crystal  symmetry  case  method  remark  result  observed
ordered Hf$_{0.5}$Ti$_{0.5}$O$_2$  Pc, No. 7  -1% biaxial strain parallel to (010)  PBEsol  -  longest Ti–neighbour distance in the first coordination sphere 2.161 Å; ε$_{zz}$ (z normal to the (010) plane) 1.027 %  -
ordered ZnSe$_{0.5}$Te$_{0.5}$  P$\bar{4}$m2, No. 115  -  HSE06  -  calculated energy band gap 1.82 eV  ZnSe0.5Te0.5 (alloy, F-43m): band gap 2.3 eV
Li$_7$VO$_6$  R3, No. 146  -  PET-OMat-S (machine-learned potential)  -  mean atomic volume 8.8 A^3/atom  -
CoCu  P6$_3$/mmc, No. 194  -  EAM (force field)  -  mean atomic volume 11.5 A^3/atom  -
ordered Hf$_{0.25}$Ti$_{0.75}$Si  Pmn2$_1$, No. 31  Pmn21 ordering, 40% unlike pairs  MACE-MPA-0 (machine-learned potential)  -  formation energy per atom -0.77 eV/atom  -
GaScIn2N4  Cm  -  GW (G0W0@PBEsol)  -  calculated energy band gap 1.69 eV  -
cubic BaSnO3  Pm-3m  started as R3m  PBE  doubtful: it includes the strain energy of another functional's geometry  energy difference ΔE with respect to the Pm$\bar{3}$m phase 0.02 meV/atom  -
WReSe2Te2  P-6m2  -  PBEsol  -  net magnetization 0.00 Bohr magnetons per atom  -